First-principles data

[r2SCAN+rVV10] otherwise H-covered 4H-SiC(000-1), reaction PH3(g) → PH2* + H* (dissociative adsorption) at two neighbouring top atoms (bare C and bare C), in-plane supercell area 0.98 nm²: new P-C bond length in the product = 1.85 angstrom, new H-C bond length in the product = 1.10 angstrom